Computed values

r2SCAN ΔSCF on r2SCAN+rVV10 geometries gives an O atom (in CO2; bonded to C) of reacted CO2 (turned into C2H3O2 (with CH3 from the slab, on Si)) on α-cristobalite SiO2 (101) with a trimethylsiloxy grafting density of 2.4 nm⁻² and a surface OH density of 2.4 nm⁻² (surface coverage 0.61 nm⁻²) (remark: its lab check passed, but had no case like this; one of several forms of this termination; other products may be lower) an O 1s BE (vs. E_vac of the adsorbate-free surface, one-point calibration to experiment) of 537.09 eV, a binding energy offset of the oxygen 1s photoemission peak from the substrate's own peak of -0.18 eV, an O 1s XPS shift due to initial-state effects, measured from the substrate's own peak of -0.21 eV and a relaxation contribution to the O 1s chemical shift with respect to the substrate peak of 0.03 eV.